zinc-blende HfC (F-43m), neutral Cu interstitial, 32-atom cell, C-rich by SevenNet-l3i5 (machine-learned potential) → formation energy -0.30 eV
WTiO4 (P-42_1m) by DFT (PBE) → ΔHf -2.40 eV/atom
diantimony tritelluride (R-3m), two-dimensional crystal, 1 layer by LAK → ionization energy 4.79 eV
GaB2P3 (I-4m2), Ge substituting for P (next to 2 B), 1 in 15 by MACE-MPA-0 (machine-learned potential) → energy of substitution 0.89 eV
nickel(IV) oxide, neutral Ni-site vacancy (VNi) in a sheet, under -1.5% of biaxial strain in its plane, 36-atom cell by DFT (PBEsol) → EA 7.76 eV
boron monoarsenide (P-6m2), two-dimensional crystal, 1 layer by HSE06@PBE → EA 3.92 eV
SnSi3H, two-dimensional crystal by DFT (PBEsol) → ionization energy 4.64 eV
Sn2Au7Cs4 (R-3m), Al-on-Sn substitution (AlSn), 1 in 4 by DFT (PBEsol) → energy of substitution 0.11 eV